Simulation summary

triclinic RuP4 was studied in r2SCAN meta-GGA, where its calculated VBM–CBM gap equals 1.31 eV. When it is measured, the band gap is 0.64 eV (h, triclinic, powder, 400 to 550 K, thermal gap, twice the resistivity activation energy, resistivity vs temperature).

Within r²SCAN+U, NiVF6 (R-3) is found to have a calculated VBM–CBM gap of 1.42 eV.

Zn8Te7S (F-43m) was studied in DD-RSH-CAM with spin-orbit coupling, where its calculated VBM–CBM gap equals 1.71 eV.

Rb2NiP2 (Cmcm) was studied in HSE06 hybrid DFT, where its calculated VBM–CBM gap equals 1.87 eV.